Computed values

According to HSE06 hybrid DFT, Rh2MnIn [P4/mmm] (spins parallel) has a calculated band gap of 0.00 eV.
At the HSE06 hybrid DFT level, Ti2VMo2 [R-3m, #166] (at 6 GPa) shows a calculated band gap of 0.00 eV.
According to HSE12s, Sc3Pd2Hg [P4/mmm, #123] (on the lattice of Sc3Cu2Hg) has a calculated band gap of 0.00 eV.
According to HSE06+D3(BJ), InAl3S4 [P63mc, #186] has a calculated band gap of 2.08 eV.
At the HSE06 hybrid DFT level, TlVF8 [Amm2, #38] (+2% uniaxial strain along [001]) shows a calculated band gap of 3.17 eV.
According to DFT (PBEsol), Cu2Ti3O8 [C2/m, #12] has a calculated band gap of 0.00 eV.
At the DD-r²SCANH level, InAlO3 [R3c, #161] shows a calculated band gap of 5.38 eV.
At the EV93 level, InTe2 [P-3m1, #164] shows a calculated band gap of 0.00 eV.
At the HSE06 hybrid DFT level, EuAuBi [P63/mmc, #194] (on the lattice of EuCuBi) shows a calculated band gap of 0.00 eV.
According to TASK, KMnAs [P4/nmm, #129] (remark: not the ground state) has a calculated band gap of 0.00 eV.
According to DD-r²SCANH, Sr2Sc2O5 [P4/mmm, #123] (-2.25% biaxial strain in the (100) plane, other dimensions held) has a calculated band gap of 4.58 eV.
At the DFT (PBEsol) level, Ti4FeAu3 [P4/mmm, #123] (-1.5% biaxial strain in the (110) plane) shows a calculated band gap of 0.00 eV.
According to sX-LDA, CN2OSe2 [P212121, #19] (at 4 GPa) has a calculated band gap of 0.88 eV.
At the WC level, La2Ni4GaSi3 [P-4m2, #115] shows a calculated band gap of 0.00 eV.
At the DD-r²SCANH level, SnGeSi2O8 [Pm, #6] shows a calculated band gap of 5.61 eV.
According to MVS, carbon diselenide (CSe2) [Pbcn, #60] (at 2 GPa) has a calculated band gap of 2.12 eV.
At the DFT (PBEsol) level, Heusler Co2FeSi (+3.6% shear strain between [001] and [110]) shows a calculated band gap of 0.00 eV.
According to DFT (PBEsol), VW3 [Immm, #71] (-0.8% biaxial strain in the (010) plane) has a calculated band gap of 0.00 eV.
In the lab, WO3 (phase not stated) at ambient pressure shows a band gap of 2.8 eV (orthorhombic). At the MN12-SX level, ReO3-type tungsten(VI) oxide (at 10 GPa) shows a calculated band gap of 2.06 eV.
According to r2SCAN meta-GGA, CsCuF6 [R-3, #148] has a calculated band gap of 1.31 eV.
At the HSE06 hybrid DFT level, Hf2FeGe [Cmcm, #63] shows a calculated band gap of 0.00 eV.
At the HSE06 hybrid DFT level, Ga2Se2Te [I41md, #109] (-0.75% biaxial strain in the (001) plane) shows a calculated band gap of 2.64 eV.
According to DFT (PBEsol), Rb2Cu2STe [Amm2, #38] (+1.5% uniaxial strain along [010]) has a calculated band gap of 1.27 eV.
According to DSH, sulphur dioxide (SO2) [P21, #4] has a calculated band gap of 6.57 eV.